First-principles data

Task: estimate the ωB97X-D3(BJ) result for the gas-phase abstraction Rh(C2H4)2(acac) + CH3 → Rh(CH3C(O)CHC(CH2)O)(C2H4)2 + CH4 (acac: acetylacetonate).
Answer: activation entropy at 298 K and 1 bar relative to the separated reactants on the doublet surface -121.6 J/(mol K) and ΔZPE‡ (doublet, relative to separated reactants) -2.6 kJ/mol

Q: What does LDA give for layered hexagonal GaN doped with 16.7 cat% Y, held flat (film constrained in plane to the (0001) net of the wurtzite phase, equibiaxial strain -1%, alloy modeled by one Ga<sub>40</sub>Y<sub>8</sub>N<sub>48</sub> SQS) (remark: not checked against measurements)?
A: The energy relative to the wurtzite film is 489.1 meV per formula unit.